When GaAl3O6 (space group R3) (+1.5% shear strain between [11-20] and [1-100]) is calculated with PBEsol, the energy relative to the unstrained structure is 0.880 meV atom⁻¹ and the stress in shear is 2.123 GPa. When TiNbAlC (space group P-6m2, #187) is calculated with RPBE, the density of states N(E) averaged over approximately EF ± 0.2 eV is 0.341 states/eV per atom. We ran PBEsol on InAlBi2 (space group R3m) (-0.8% biaxial strain in the (0001) plane) and found that its lattice constant a is 4.578 Å, its unit cell dimension c is 22.72 Å, its volumetric mass density is 6.765 g/cm3, its mean nearest-neighbour distance is 2.779 Å, its minimum first-shell coordination distance d_min of In is 2.854 Å and its d_max from In to its first coordination shell is 2.896 Å. When a 2D sheet of CoNiO4 is calculated with PBE, the work function is 7.68 eV.